Simulation summary

Calculations on triclinic C$_7$H$_9$NO$_2$Se in #1 with HISS yield a calculated min. direct gap of 5.544 eV.
Calculations on monoclinic Hg$_2$Mg$_3$Se$_3$Te$_2$ in #8 with HSE06 yield a calculated min. direct gap of 1.448 eV.
With evGW0@r2SCAN, we obtain for SnClI3 in P63mc a calculated min. direct gap of 4.400 eV.
With WC, we obtain for trigonal Pb$_4$Zn$_2$S$_3$Te$_3$ in #156 (at 3 GPa) a calculated min. direct gap of 0.732 eV.
With B1WC, we obtain for ScGe2BiTe5 in P3m1 (-3% biaxial strain in the (0001) plane) a calculated min. direct gap of 1.272 eV.
Calculations on tetragonal MgCu$_2$SiSe$_4$ in #121 with HSE06 yield a calculated min. direct gap of 2.036 eV and a hole effective mass (harmonic mean over directions) of 0.445 m_0.
Calculations on cubic BaCaSc$_4$O$_8$ in #216 with PBEsol yield a calculated min. direct gap of 3.842 eV.
With r2SCAN+D4, we obtain for cubic SiCl$_4$ in #217 (at 1 GPa) a calculated min. direct gap of 6.390 eV.